Computed values

r²SCAN gives W3Ti10N15 (space group P63/mcm, hexagonal) (without spin polarization) an energy of formation of -1.57 eV/atom.
r²SCAN predicts that Cu22NiLi4 (space group F-43m, cubic) has an energy of formation of 0.00 eV/atom.
r²SCAN gives IrOs4Ta2ScB2 (space group P4/mbm, tetragonal) an energy of formation of -0.48 eV/atom.
r²SCAN+U predicts that Al2Ni2O5 (space group Pmma, orthorhombic) has an energy of formation of -2.42 eV/atom.
r²SCAN+rVV10 predicts that Sc3BiTe6 (space group C2/m, monoclinic) has an energy of formation of -1.11 eV/atom.
HSE06 gives ReCr3O8 (space group P-3m1, trigonal) an energy of formation of -1.88 eV/atom.
SCAN predicts that rutile germania has an energy of formation of -1.80 eV/atom. In experiments on it, the formation enthalpy is -580.2 kJ/mol (crII, 298.15 K).
r²SCAN gives Mg2SrGe (space group P4/nmm, tetragonal) an energy of formation of -0.47 eV/atom.
r²SCAN+rVV10 predicts that Cu2Hg2SiSe5 (space group P21) has an energy of formation of -0.30 eV/atom.
r²SCAN predicts that GaScN2 (space group Pmn21, orthorhombic) has an energy of formation of -1.37 eV/atom.
r²SCAN+U gives VAu5O4 (space group C2/c, monoclinic) an energy of formation of -0.80 eV/atom.
r²SCAN gives AlFeY (space group Pnma, orthorhombic) an energy of formation of -0.20 eV/atom.
r²SCAN+rVV10 gives CoPt2Te4 (space group P-3m1) an energy of formation of -0.32 eV/atom.
r²SCANh gives VO2F (vanadium dioxyfluoride) (space group C2/m, monoclinic) an energy of formation of -2.60 eV/atom.
r²SCAN+rVV10 predicts that Sn2NbTe6 (space group P-1) has an energy of formation of -0.31 eV/atom.
r²SCAN+U predicts that rh-indium(III) oxide (without spin polarization) has an energy of formation of -1.92 eV/atom. Experiment gives In2O3 (α, R-3c) a formation enthalpy of -925.92 kJ/mol (298 K).
r²SCAN predicts that ScMgCBr (space group P63mc) has an energy of formation of -0.92 eV/atom.
r²SCAN+rVV10 predicts that AgTaSb2Te6 (space group P-1) has an energy of formation of -0.18 eV/atom.
r²SCAN predicts that Cu3Si3B2 (space group R-3, rhombohedral) has an energy of formation of 0.16 eV/atom.
r²SCAN+rVV10 predicts that AlV2As3 (space group I4/mmm, tetragonal) has an energy of formation of -0.39 eV/atom.
r²SCAN+rVV10 predicts that InZn2AgSe4 (space group P-3m1, trigonal) has an energy of formation of -0.63 eV/atom.
r²SCAN+rVV10 predicts that ScHf(CN2)2N (space group P3c1) has an energy of formation of -1.01 eV/atom.
r²SCAN predicts that Ru2Cu3 (space group P2/m) has an energy of formation of 0.03 eV/atom.
r²SCAN predicts that MoZn4N4 (space group P21, monoclinic) has an energy of formation of -0.28 eV/atom.